Simulation summary

H₂O* dissociation to OH* and H* on the Ir(111) surface at a Cp precoverage of 1.9 nm⁻² (1.61 nm² of surface per periodic cell) was studied in RPBE//rev-vdW-DF2 (remark: the layer rearranges into a lower form than its reference; the layer has a lower arrangement that the search missed; counts from the reactant's rearranged layer; the top may be too high, as its layer is in a higher form than the reactant's), where its Ea from the adsorbed reactant equals 0.73 eV.